Simulation summary

Within DFT-r2SCAN, monoclinic lanthanum lutetium yttrium oxide La2LuYO6 (Pm) (remark: doubtful: it includes the strain energy of another functional's geometry) is found to have an energy of mixing from La3YO6 and Lu3YO6 in the Pm structure of 10.14 meV/atom.